Computed values

layered hexagonal AlN alloyed with Mg and Ta (16.7% and 8.33% of the cation sublattice, respectively), flat layers imposed, epitaxially strained to the (0001) plane of the wurtzite phase at -3% biaxial strain, single Al$_{36}$Mg$_8$Ta$_4$N$_{48}$ SQS; r²SCAN (remark: not checked against measurements); energy relative to the wurtzite film 566.0 meV per formula unit
a free-standing (001) film of 13 cation layers cut from rutile (P42/mnm) GeO2, bare; r2SCAN+rVV10 (remark: not checked against measurements; the k-mesh can miss a band edge); electron affinity (from the bulk band edge, mean of both faces) 4.66 eV
4H-CSi, B$_{i}$ defect, total spin moment of 1 μB in the 0 charge state and 0 μB in the -1 charge state; HSE06 (remark: one charge is never the lowest (negative U); such values missed their lab check); relaxation energy (charge 0, from the geometry of charge -1) 0.71 eV; Huang Rhys factor (charge 0, from the geometry of charge -1) 18; effective phonon energy (charge 0, along the 0/-1 configuration coordinate) 35 meV; relaxation energy (charge -1, from the geometry of charge 0) 0.93 eV; Huang Rhys factor (charge -1, from the geometry of charge 0) 14; effective phonon energy (charge -1, along the 0/-1 configuration coordinate) 65 meV
SiO$_2$(0001) (α-quartz, 9.7 geminal silanols/nm²), Cl atom (bonded to B; one of 3 alike) of intact adsorbed BCl3, at a coverage of 0.70/nm²; HSE06 ΔSCF on r2SCAN+rVV10 geometries (remark: its lab check passed, but had no case like this); core-level Cl 2p3/2 binding energy (from the vacuum level of the adsorbate-free surface, calibrated to one measured line) 204.86 eV